With r²SCAN on HSE06 geometries, we obtain for a pair made of a missing Ge atom and Hf substituting for Ge in α-quartz germanium(IV) oxide (No. 152) (charge -1, spin 1/2, about C1 symmetry, nucleus: Ge with 4 O at 1.70 to 1.78 Å, 4.01 Å from the atom with the most spin) a ⁷³Ge NQCC (eQV_zz/h) of 40.6 MHz and a site spin magnetisation (Voronoi-cell integration) of 0.002 electrons.